Simulation summary

With SevenNet-0 (machine-learned potential), we obtain for tetragonal KCaBi (P4/nmm, #129) (remark: without LO-TO splitting) a highest zone-center phonon of 164 cm-1.
With DFT (LDA), we obtain for Pb4As (I4/mmm) (+4.5% shear strain between [100] and [001]) a density of states within about 0.2 eV of the Fermi level of 0.493 states/eV per atom, an energy relative to the unstrained cell of 3.497 meV/atom and a shear stress of 0.965 GPa.